First-principles data

Ca4TeSF4 (space group C2/m), on the lattice of Ca4SeSF4; GGA-PBEsol; lowest q = 0 optical phonon frequency ν$_{opt}$ (minus sign if imaginary) 90.72 cm-1; orientationally averaged electronic relative permittivity ε$_r$,∞ 3.959; long-wavelength index of refraction (isotropic average) 1.990
Al$_2$MgGeN$_4$ (space group #121); GGA-PBEsol; lowest q = 0 optical phonon frequency ν$_{opt}$ (minus sign if imaginary) 279.5 cm-1; orientationally averaged electronic relative permittivity ε$_r$,∞ 4.893; long-wavelength index of refraction (isotropic average) 2.212; Δn (n$_e$ − n$_o$) 0.050
γ-PbCsI$_3$, -1% biaxial strain in the (001) plane; r²SCAN; lowest q = 0 optical phonon frequency ν$_{opt}$ (minus sign if imaginary) 16.78 cm-1
L12 Ni$_3$Ge, -1.5% biaxial strain in the (111) plane; r²SCAN; lowest q = 0 optical phonon frequency ν$_{opt}$ (minus sign if imaginary) 168.0 cm-1
hafnium ruthenium boride (HfRu$_2$B$_2$) (space group #139), at 12 GPa; HSE; lowest q = 0 optical phonon frequency ν$_{opt}$ (minus sign if imaginary) 135.2 cm-1
hafnium palladium silicide (Hf$_2$PdSi$_2$) (space group #71), at 3 GPa; HSEsol; lowest q = 0 optical phonon frequency ν$_{opt}$ (minus sign if imaginary) 126.6 cm-1
Ta-Cr compound Ta$_5$Cr (space group #164); HSE03; lowest q = 0 optical phonon frequency ν$_{opt}$ (minus sign if imaginary) 101.4 cm-1
B2 InPd, +2.25% uniaxial strain along [111], other dimensions held; HSE; lowest q = 0 optical phonon frequency ν$_{opt}$ (minus sign if imaginary) 117.2 cm-1
palladium boride (PdB) (space group #139); r²SCAN; lowest q = 0 optical phonon frequency ν$_{opt}$ (minus sign if imaginary) 99.52 cm-1
lead manganese oxide (Pb$_2$MnO$_3$) (space group #71); PET-OMat-S (machine-learned potential) (remark: not the ground state); lowest q = 0 optical phonon frequency ν$_{opt}$ (minus sign if imaginary) -120.1 cm-1
tin germanide (Sn$_3$Ge$_5$) (space group #115), +1.5% biaxial strain in the (110) plane; PET-MAD-S 1.6 (machine-learned potential); lowest q = 0 optical phonon frequency ν$_{opt}$ (minus sign if imaginary) 50.06 cm-1
W-Cu-In compound WCu$_2$In (space group #123); PET-MAD-S 1.6 (machine-learned potential); lowest q = 0 optical phonon frequency ν$_{opt}$ (minus sign if imaginary) 76.40 cm-1